CoSi₂ (cobalt disilicide) in Fm3̄m, (111) cleavage through a layer of substitutional Zr on Co sites, fluorite-type structure, 2.05 Zr per nm² or 1 per 4 primitive cells of the plane, neutral cell, cut between atomic planes 1.53 Å apart, with Si outermost on both sides / r2SCAN+rVV10 on r2SCAN geometries (remark: not checked against measurements) / change in the work of rigid separation from the pure host value, per zirconium atom -0.96 eV / ideal cleavage strength (rigid separation, estimated at the opening where the r2SCAN stress peaks) 29.1 GPa / peak traction change Δσ_max/σ_max,0 relative to the pure crystal (estimated at the r²SCAN peak opening) -8.5 %